Simulation summary

hexagonal W2Fe3P (tungsten iron phosphide) (space group P63/mmc, hexagonal) / PET-OMat-S (machine-learned potential) / E_f -0.23 eV per atom
Au6CdSb (space group Pmm2) / PBEsol / density of states within about 0.2 eV of the Fermi energy 0.258 states/eV per atom
tetragonal LiAgSO4 (space group I-4, tetragonal) / B1WC / volume 13.7 A^3/atom
CaCu4In (space group F-43m), at 4 GPa / r2SCAN / volume 15.0 A^3/atom
hexagonal U2Mn intermetallic (space group P6/mmm, hexagonal) / r2SCAN (remark: doubtful) / bulk modulus B 124 GPa
tetragonal RbMnSb (rubidium manganese antimonide) (space group P4/nmm, tetragonal) / LMBJ / computed min. direct gap 1.360 eV
BaZn2Si2O7 (space group Cmcm), +3% shear strain between [100] and [001] / PBEsol / strong optical absorption onset E_onset at 10 μm⁻¹ 5.127 eV / reflectance R at λ = 589 nm 8.359 % / index of refraction n for 589 nm light 1.813 / absorption index k at 589 nm 0.000 / index of refraction n for 193 nm light 2.082 / absorption index k at 193 nm 0.334
Pb2GeCl6 (space group R-3m) / r2SCAN+rVV10 / E_f -1.18 eV per atom